Calculated properties

[r2SCAN+rVV10] Ba₂SiSe₄ (P2₁/m, #11): rms displacement along one axis at 0 K (Ba) = 0.043 Å, rms displacement along one axis at 0 K (Si) = 0.049 Å, rms displacement along one axis at 0 K (Se) = 0.048 Å
[DFT (r2SCAN)] Ni₄Zr₃Sb₂As₂ (I4̄2m, #121): rms displacement along one axis at 0 K (Zr) = 0.034 Å, rms displacement along one axis at 0 K (Ni) = 0.041 Å, rms displacement along one axis at 0 K (Sb) = 0.032 Å, rms displacement along one axis at 0 K (As) = 0.039 Å
[DFT (r2SCAN)] Ta₅GeB₂ (I4/mcm, #140): rms displacement along one axis at 0 K (Ta) = 0.025 Å, rms displacement along one axis at 0 K (Ge) = 0.033 Å, rms displacement along one axis at 0 K (B) = 0.057 Å
[DFT (r2SCAN)] Na₂Sb₂C₂O₄F₆ (C2/c, #15): rms displacement along one axis at 0 K (Na) = 0.068 Å, rms displacement along one axis at 0 K (Sb) = 0.041 Å, rms displacement along one axis at 0 K (C) = 0.061 Å, rms displacement along one axis at 0 K (O) = 0.073 Å, rms displacement along one axis at 0 K (F) = 0.073 Å
[DFT (r2SCAN)] HfGeS (P4/nmm, #129): rms displacement along one axis at 0 K (Hf) = 0.029 Å, rms displacement along one axis at 0 K (Ge) = 0.036 Å, rms displacement along one axis at 0 K (S) = 0.045 Å
[DFT (r2SCAN)] Cs₂Al₂O₉P₂ (P1̄, #2): rms displacement along one axis at 0 K (Cs) = 0.050 Å, rms displacement along one axis at 0 K (Al) = 0.047 Å, rms displacement along one axis at 0 K (P) = 0.044 Å, rms displacement along one axis at 0 K (O) = 0.066 Å
[DFT (r2SCAN)] Ta₃Ge (I4̄, #82): rms displacement along one axis at 0 K (Ta) = 0.029 Å, rms displacement along one axis at 0 K (Ge) = 0.035 Å
[r2SCAN+U] MnSrO₂I (Cmcm, #63): rms displacement along one axis at 0 K (Sr) = 0.042 Å, rms displacement along one axis at 0 K (Mn) = 0.044 Å, rms displacement along one axis at 0 K (O) = 0.058 Å, rms displacement along one axis at 0 K (I) = 0.045 Å
[DFT (r2SCAN)] BiPdSbO6 (P312): rms displacement along one axis at 0 K (Bi) = 0.032 Å, rms displacement along one axis at 0 K (Pd) = 0.030 Å, rms displacement along one axis at 0 K (Sb) = 0.030 Å, rms displacement along one axis at 0 K (O) = 0.056 Å
[DFT (r2SCAN)] Al10Ge2O19 (Cmc21): rms displacement along one axis at 0 K (Al) = 0.043 Å, rms displacement along one axis at 0 K (Ge) = 0.034 Å, rms displacement along one axis at 0 K (O) = 0.053 Å
[r2SCAN+rVV10] BiTeCl (P6₃mc, #186): rms displacement along one axis at 0 K (Bi) = 0.038 Å, rms displacement along one axis at 0 K (Te) = 0.041 Å, rms displacement along one axis at 0 K (Cl) = 0.064 Å
[DFT (r2SCAN)] CuBa₂O₂F₂ (I4/mmm, #139): rms displacement along one axis at 0 K (Ba) = 0.035 Å, rms displacement along one axis at 0 K (Cu) = 0.039 Å, rms displacement along one axis at 0 K (O) = 0.060 Å, rms displacement along one axis at 0 K (F) = 0.074 Å